| Compound | Space group | Case | Method | Remark | Result | lab value |
|---|---|---|---|---|---|---|
| monoclinic Ge5SSe2Te2 | Cm | (010) slab, film thickness 6.0 Å | DFT (LDA) | doubtful: the cell's symmetry or starting geometry may have kept it from a lower structure | E_vac − E_VBM 4.96 eV | - |
| rhombohedral ordered Ge0.25Si0.75 | R-3 | - | DFT-PBE | - | V/N 19.3 Å³/atom | - |
| tetragonal AgAuLa2Sb4 | P-4m2 | point defect In_Ag, substitution level 1/4 | DFT-PBEsol | doubtful | substitution energy E_sub 0.27 eV | - |
| monoclinic TiZrHf2O8 | Pm | - | DFT-PBEsol | - | average bond length from Hf to its 7 closest atoms 2.138 Å | - |
| triclinic Ge4HfSn2SiO16 | P1 | - | MACE-MPA-0 (machine-learned potential) | - | V/N 18.3 Å³/atom | - |
| rhombohedral indium monoselenide | - | free-standing 2D crystal, 1L | r2SCAN+D3(BJ) | - | hole effective mass (harmonic mean over directions) 4.079 m₀ | - |
| trigonal AlCuNi | P3m1 | point defect N_i⁰, 27-atom supercell | optB88-vdW | - | DOS within ~0.4 eV of EF 0.557 states/eV per atom | - |
| cubic FeTa3 | Fm-3m | - | DFT-PBEsol | - | DOS within ~0.4 eV of EF 0.796 states/eV per atom | - |
| InGaN2 | P3m1 | neutral H interstitial, under -1% of biaxial strain in the (0001) plane (on the ordered crystal's own axes), 36-atom cell, from the pure elements | DFT-PBE | - | formation energy 1.10 eV | - |
| orthorhombic hafnium disilicide (HfSi2) | Fddd | - | PW91 | - | calculated energy band gap 0.00 eV | HfSi2 (Cmcm): band gap 0 eV (metallic, no gap) |
| NiB | Cmcm | (100) surface, 4.3 Å film | DFT-PBE | - | DOS within ~0.2 eV of EF 0.559 states/eV per atom | - |
| seifertite (silica) | Pbcn | - | DFT-r2SCAN | - | formation energy per atom -2.86 eV atom⁻¹ | SiO2 (phase not stated): formation enthalpy -910.9 kJ/mol, or -3.147 eV/atom (298 K) |
| Cs3HF2 | Immm | neutral O interstitial, 30-atom cell | PBE0 | - | calculated widest band gap in the vicinity of the Fermi level 5.137 eV; calculated energy gap between occupied and unoccupied states 5.137 eV | - |
| orthorhombic NbTa2N3 | Pmc21 | point defect Nb_Ta⁰ (3-fold site), pure-element reservoirs, 24-atom supercell | DFT-PBE | - | formation energy -0.03 eV | - |
| ordered In0.5Ga0.5Se | - | point defect Pb_Ga in a sheet, substitution level 1/9 | DFT-PBEsol | - | substitution energy E_sub 1.32 eV | - |
| ordered Sn0.5Ge0.5S2 | - | free-standing 2D crystal | DFT-PBEsol | - | a-axis lattice constant 3.518 Å; unit-cell parameter b 6.112 Å; average nearest-neighbor distance ⟨dNN⟩ 2.446 Å; out-of-plane distance between the outermost atoms 2.901 Å; average bond length from S to its 3 closest atoms 2.489 Å | - |
| orthorhombic Al2GaPAs2 | Imm2 | (010) slab, film thickness 12.0 Å | PET-OMat-S (machine-learned potential) | - | γ_surf 0.73 J m⁻² | - |
| LiGeTaO5 | C2/c | - | MACE-MPA-0 (machine-learned potential) | - | formation energy per atom -2.49 eV atom⁻¹ | - |
| orthorhombic RbCsS3 | Cmc21 | - | PBEsol+D3 | - | formation energy per atom -1.21 eV atom⁻¹ | - |
| HfSnS4 | Imma | - | DFT-PBE | - | V/N 24.1 Å³/atom | - |
| rhombohedral ordered Ga0.5Al0.5Sb | R3m | (11-20) slab, film thickness 8.7 Å | HSE06@PBE | - | E_vac − E_VBM 4.94 eV | - |
| trigonal NiPt2 | P-3m1 | (0001) slab, film thickness 19.4 Å | WC | - | magnetic moment per atom 0.48 Bohr magnetons per atom | - |
| monoclinic VScAs2Br2 | Pm | free-standing 2D crystal, 2-layer | PBE+D3(BJ) | doubtful | electron affinity χ 4.95 eV | - |
| Mg2CaSb2 | - | (0001) slab, t ≈ 8 Å, outermost Mg atoms replaced with Cd | DFT-PBEsol | - | E_vac − E_VBM 4.16 eV | - |
| monoclinic Pb6SeS5 | C2/m | - | DFT-PBE | - | calculated widest band gap in the vicinity of the Fermi level 0.483 eV; calculated energy gap between occupied and unoccupied states 0.483 eV | - |
| monoclinic W2TaSi6 | C2/m | point defect Vac_Si⁰ (next to 5 Si, 3 Ta and 2 W), pure-element reservoirs, 27-atom supercell | r2SCAN+SOC | doubtful: it includes the strain energy of another functional's geometry | formation energy 2.80 eV | - |
| SnSi2 | Imm2 | (010) surface, 18.4 Å film, hydrogen-capped | DFT-PBEsol | - | calculated minimum direct band gap 0.413 eV | - |
| cubic CuNiSi | F-43m | point defect Cu_Ni⁰, pure-element reservoirs, 24-atom supercell | MACE-MPA-0 (machine-learned potential) | - | formation energy 0.63 eV | - |
| orthorhombic silver sulfide (Ag2S) | Cmcm | (010) slab, film thickness 11.1 Å | DFT-PBE | - | γ_surf 0.13 J m⁻² | - |
| rhombohedral ordered Sc0.5Al0.5N | R-3m | point defect C_N, substitution level 1/14 | PET-OMat-S (machine-learned potential) | - | substitution energy E_sub 3.72 eV | - |
| hexagonal CuAgLa2Si2 | P-6m2 | (11-20) slab, film thickness 4.2 Å | MACE-MPA-0 (machine-learned potential) | - | γ_surf 1.02 J m⁻² | - |
| orthorhombic RuZrO4 | Cmmm | point defect Nb_Ru, substitution level 1/4 | DFT-PBE | - | substitution energy E_sub -5.54 eV | - |